DFT (LDA) run on VMoAs4 [Cm], (010) surface, 6.5 Å slab finished: computed band-gap energy = 0.00 eV
r²SCAN+SOC run on Bi2AsTe [R-3m], (10-10) surface, 6.5 Å film (remark: doubtful: it includes the strain energy of another functional's geometry) finished: surface energy = 0.34 J/m²